Simulation summary

Compound, Case, Theory, Remark, Result
otherwise H-saturated Ge(110), "reaction H2O(g) → OH* + H* (dissociative adsorption) at two bonded surface atoms (bare Ge and bare Ge), periodic surface cell, 1.36 nm²", HSE06-D3(BJ)//r²SCAN+rVV10 with a ωB97M-V cluster correction, not checked against measurements, "precursor-state adsorption energy before reaction (negative = bound) -0.74 eV; energy of reaction, from isolated reactants to product -1.45 eV"
β-Si3N4(0001) terminated with 6.0 NH2 and 6.0 NH groups per nm², "reaction N-H* + Zr(NMe2)4 → N-Zr(NMe2)3* + HNMe2 (first ligand exchange), periodic surface cell, 1.50 nm²", RPBE//r²SCAN+rVV10, not checked against measurements, "precursor-state adsorption energy before reaction (negative = bound) 0.56 eV; reaction energy ΔE, separated reactants → separated products 0.69 eV; reaction energy excluding product desorption (separated reactants to adsorbed products) 1.50 eV; E_des (product) -0.81 eV"
(101) surface of α-cristobalite SiO2 with 4.9 Q³ silanols per nm², "reaction O-InMe2* + NH2 → O-InMe(CH2)* + NH3 (hydrogen abstraction by a radical; following O-H* + InMe3 → O-InMe2* + CH4; the grafted In is bonded to one O and one OH of the surface), slab area 1.63 nm² per cell", r²SCAN+rVV10, not checked against measurements; no other adsorption site was searched, energy of adsorption of the unreacted species (exothermic taken as negative) -0.25 eV
hydrogen-terminated Si(110) surface, "reaction SiH4(g) + H* → SiH3* + H2(g) (exchange with a surface group; the molecule's Si atom gives one of its own H atoms to the leaving group, and takes the surface's) at a surface Si atom, periodic surface cell, 1.25 nm²", HSE06-D3(BJ)//r²SCAN+rVV10, not checked against measurements, "precursor-state adsorption energy before reaction (negative = bound) -0.20 eV; reaction energy ΔE, separated reactants → separated products -0.19 eV; reaction energy excluding product desorption (separated reactants to adsorbed products) -0.22 eV; E_des (product) 0.03 eV"
otherwise H-passivated Si(001)-2×1 surface, "reaction SiHCl3(g) → SiHCl2* + Cl* (dissociative adsorption; SiHCl2 goes to the Ge atom and Cl to the Si atom) at the two atoms of one dimer (bare Si and bare Ge), periodic surface cell, 2.36 nm²", rev-vdW-DF2//r²SCAN+rVV10, not checked against measurements, "precursor-state adsorption energy before reaction (negative = bound) -0.39 eV; energy of reaction, from isolated reactants to product -1.97 eV"
clean (-111)-oriented slab of monoclinic HfO2, "etch step Br2(g) → Br (on 1 Hf and 1 O) + Br (on 2 Hf) (Br2 breaking its Br-Br bond), 1.31 nm^2 surface supercell", r²SCAN+rVV10, not checked against measurements, adsorption energy of the unreacted molecule (negative = exothermic) -0.90 eV; reaction energy referenced to the separated reactants -1.17 eV
fluorine-passivated α-Al2O3(0001) with 15.3 fluorine atoms per nm², "ligand transfer F* + Zn(CH3)2 → CH3* + ZnF(CH3), which hands CH3 to a top Al atom (originally bonded to 3 O and 3 F), 1.37 nm^2 surface supercell", r²SCAN+rVV10, not checked against measurements, "adsorption energy of the unreacted molecule (negative = exothermic) -0.30 eV; reaction energy from the separated reactants to the separated products, in the surface's lowest form found 1.84 eV"
"Cl-covered Si0.75Ge0.25(001)-2×1, strained to the lattice of Si (−1.0%)", "reaction SiH4(g) + Cl* → H* + SiH3Cl(g) (exchange with a surface group; the two bonds swap partners) at a surface Si atom, 2.36 nm² cell", HSE06-D3(BJ)//r²SCAN+rVV10, not checked against measurements; one random arrangement of the alloy, "precursor-state adsorption energy before reaction (negative = bound) -0.18 eV; reaction energy ΔE, separated reactants → separated products 0.03 eV; reaction energy excluding product desorption (separated reactants to adsorbed products) -0.03 eV"